Computed values

compound & symmetry & method & remark & highest phonon wavenumber at q = 0 (without LO–TO splitting) [cm⁻¹] \\
\hline
Al$_2$Ga$_4$PSb$_5$ & P3m1 & DFT-PBEsol & without LO-TO splitting & 346 \\